DFT results

tetragonal Ge<sub>2</sub>C (space group I-4m2), lattice fixed to that of Si<sub>2</sub>C; HSE06; computed electronic band gap: 0.36 eV
monoclinic HgMoO<sub>4</sub> (space group C2/c); HSE06+BSE; electron–hole binding energy of the lowest direct excitonic state: 0.613 eV; refractive index at 589 nm including excitonic effects: 2.385
double perovskite Ba<sub>2</sub>HoSbO<sub>6</sub>; MACE-MPA-0 (machine-learned potential) (remark: not the ground state; without LO-TO splitting); highest optical phonon frequency at Γ: 718 cm⁻¹
orthorhombic B<sub>5</sub>N<sub>3</sub>PAs (space group Imm2); mBJ; computed minimum direct energy gap: 1.240 eV
hexagonal SrCu<sub>2</sub>Ga<sub>3</sub> (space group P6/mmm); vdW-DF3-opt1; enthalpy of formation: -0.32 eV per atom
RbKLi2Se2 (space group P4mm), +1.5% biaxial strain in the (110) plane; r2SCAN; atomic volume: 26.2 Å³/atom
cubic Ni<sub>3</sub>Ga (space group Pm-3m); r2SCAN; atomic volume: 11.1 Å³/atom
tetragonal Ti<sub>2</sub>PtRe (space group P4/mmm); LDA (VWN); electronic DOS in a window of about ±0.2 eV centered on the Fermi energy: 0.645 states/eV per atom; average Fermi velocity: 4.062 10⁵ m/s
monoclinic BeMg<sub>3</sub>TeS<sub>3</sub> (space group Cm); r2SCAN; conduction-band effective mass: 0.29 m_0
monoclinic BaSr<sub>2</sub>NiO<sub>4</sub> (space group C2/c); r2SCAN; atomic volume: 16.5 Å³/atom
monoclinic AsNS<sub>2</sub>F<sub>6</sub> (space group C2/m), at 1.5 GPa; HISS; computed electronic band gap: 3.48 eV
rhombohedral Cd<sub>7</sub>S<sub>2</sub>Se<sub>3</sub>Te<sub>2</sub> (space group R3m); Stillinger-Weber (force field); arithmetic mean of the Voigt and Reuss shear moduli: 27.99 GPa; Hill-averaged Young's modulus: 70.88 GPa; C<sub>11</sub>: 87.47 GPa; C<sub>12</sub>: 31.34 GPa; C<sub>13</sub>: 30.02 GPa; C<sub>33</sub>: 97.42 GPa
Zr2Ti2PbAs (space group I4mm), on the lattice of Zr2Ti2PbSb; r2SCAN; ⟨d<sub>NN</sub>⟩: 2.839 Å; average nearest-neighbor distance at the 9-coordinate As site: 2.843 Å
Ba2ScTaO6 (space group P4/mmm); LDA (remark: doubtful); reciprocal of the direction-averaged inverse hole effective mass: 0.766 m_0
rhombohedral BaPdAgGa (space group R3m); MACE-MPA-0 (machine-learned potential); K<sub>0</sub>: 42 GPa
rhombohedral Hg<sub>4</sub>Zn<sub>3</sub>Se<sub>2</sub>Te<sub>5</sub> (space group R3m); HISS+SOC (remark: doubtful: the gap is so narrow that the bands may be crossed or inverted); computed minimum direct energy gap: 0.127 eV